DFT results

MoCl5 adsorbed on a full inhibitor layer of pentanenitrile (bound by BuCN → C5H8N* + ½ H2; 2.8 per nm²) on clean (100) surface of TiN (1.78 nm² cell, gas at 10 Pa) was studied in transition-state theory on rev-vdW-DF2//r2SCAN+rVV10 (remark: not checked against measurements; with estimated vibrations), where its base-10 logarithm of the equilibrium fractional coverage of the intact adsorbate at 400 °C, without reactions equals 0.0. The reaction HfCp(NMe2)3 → C11H22HfN3* + H* (by C-H scission; HfCp(NMe2)3 = (cyclopentadienyl)tris(dimethylamido)hafnium) at a full inhibitor layer of aniline (bound by aniline → C6H6N* + ½ H2; 2.7 per nm²), less one molecule per cell, on bare W(110) surface (1.48 nm² cell) was studied in r2SCAN+rVV10 (remark: not checked against measurements; an unconfirmed saddle; its electronic state is in doubt), where its reaction barrier from the adsorbed state equals 0.13 eV.